{"formula": "CaAuSb", "sg": "No. 38", "xc": "r²SCAN+SOC", "computed energy gap [eV]": 0.0}
{"formula": "TaAl5", "sg": "No. 8", "xc": "GGA-PBEsol", "computed energy gap [eV]": 0.0}
{"formula": "V2MoMn", "sg": "P4/mmm", "xc": "vdW-DF-C09", "computed energy gap [eV]": 0.0}
{"formula": "MgHgZnSSe2", "sg": "No. 9", "xc": "GGA-PBEsol", "computed energy gap [eV]": 0.8}
{"formula": "CdIr2Sn2", "sg": "P-3m1", "case": "+3% biaxial strain in the (0001) plane", "xc": "r2SCAN meta-GGA", "computed energy gap [eV]": 0.0}
{"formula": "Cs2NaLuF6", "sg": "Fm-3m", "xc": "GGA-PBEsol", "computed energy gap [eV]": 6.2}
{"formula": "LiGaGe", "sg": "F-43m", "xc": "r2SCAN meta-GGA", "computed energy gap [eV]": 0.3}
{"formula": "KZnP", "sg": "No. 194", "xc": "HSE06 hybrid DFT", "computed energy gap [eV]": 1.6}
{"formula": "LuGeTe3", "sg": "No. 162", "xc": "ωB97X", "computed energy gap [eV]": 5.1}
{"formula": "KNaTiF6", "sg": "No. 149", "case": "(10-10) biaxial strain, ε = +1%", "xc": "GW (G₀W₀@r²SCAN)", "computed energy gap [eV]": 9.9}
{"formula": "lead(II) telluride", "sg": "No. 194", "xc": "TM", "computed energy gap [eV]": 0.2, "measured": "PbTe (phase not stated): band gap 0.31 eV (300 K, at L point)"}
{"formula": "Sn3TeSe8", "sg": "No. 166", "case": "[11-20]–[0001] shear strain: +0.75%", "xc": "rVV10", "computed energy gap [eV]": 0.0}
{"formula": "In4AlP3Sb2", "sg": "Imm2", "case": "at 2 GPa", "xc": "HSE06 hybrid DFT", "computed energy gap [eV]": 0.9}
{"formula": "Ba3In2O5Se", "sg": "No. 123", "xc": "HSE06 hybrid DFT", "computed energy gap [eV]": 1.5}
{"formula": "CdI2-type nickel dioxide", "xc": "HSE06+D3(BJ)", "computed energy gap [eV]": 2.7}
{"formula": "WRuAl2", "sg": "No. 40", "xc": "GGA-PBEsol", "computed energy gap [eV]": 0.0}
{"formula": "GaAl2As2Sb", "sg": "Cm", "xc": "ωB97X", "computed energy gap [eV]": 5.8}
{"formula": "LiY2C3O9F", "sg": "No. 187", "xc": "HSE06 hybrid DFT", "computed energy gap [eV]": 6.1}
{"formula": "Mg2ZnSSeTe", "sg": "No. 5", "xc": "r2SCAN meta-GGA", "computed energy gap [eV]": 2.3}
{"formula": "magnesium indium selenide", "sg": "No. 121", "case": "(110) biaxial strain, ε = +0.8%", "xc": "r2SCAN meta-GGA", "computed energy gap [eV]": 1.5}
{"formula": "Ta2CoNi3", "sg": "No. 166", "xc": "GGA-PBEsol", "computed energy gap [eV]": 0.0}
{"formula": "Zr3Te", "sg": "No. 123", "xc": "AM05+SOC", "computed energy gap [eV]": 0.0}
{"formula": "NaScMnCl6", "sg": "No. 149", "xc": "r²SCAN+rVV10", "computed energy gap [eV]": 2.9}
{"formula": "Ag2Al2SSe3", "sg": "C2", "xc": "HSE06 hybrid DFT", "computed energy gap [eV]": 2.5}
{"formula": "ordered CGe0.5Si2.5", "sg": "No. 25", "xc": "GGA-PBEsol", "computed energy gap [eV]": 0.0}
{"formula": "Zr2TiNi", "sg": "No. 99", "xc": "HSEsol", "computed energy gap [eV]": 0.0}
{"formula": "ZnS", "sg": "P63mc", "case": "at 5 GPa", "xc": "OFR2", "computed energy gap [eV]": 2.5, "measured": "ZnS (zincblende, F-43m) at ambient pressure: band gap 3.54 eV (300 K, direct)"}
{"formula": "MoCuAl2", "sg": "No. 123", "xc": "HSE06 hybrid DFT", "computed energy gap [eV]": 0.0}
{"formula": "HgAs2", "sg": "No. 69", "xc": "DFT-LDA", "computed energy gap [eV]": 0.0}
{"formula": "yttrium orthoaluminate", "sg": "No. 167", "case": "(0001) biaxial strain, ε = -1.2%", "xc": "HSE06 hybrid DFT", "computed energy gap [eV]": 6.9}
{"formula": "La2CuC", "sg": "No. 71", "case": "with the lattice vectors of La2RuC", "xc": "mBEEF", "computed energy gap [eV]": 0.0}
{"formula": "BaCdGa3", "sg": "I-4m2", "xc": "r2SCAN meta-GGA", "computed energy gap [eV]": 0.0}